Simulation summary

Crystal; Symmetry; Case; Functional; Mean density of states in a window of roughly ±0.4 eV centred on EF [states/eV per atom]; Spin polarization near the Fermi level [%]; net magnetic moment of the simulation cell (spin only) [μ_B]; Largest atomic spin magnetic moment [μ_B]
Fe2PtNi; Cmmm; neutral Fe vacancy, 32-atom cell; GGA-PBEsol; 0.859; -35.85; 48.56; 2.815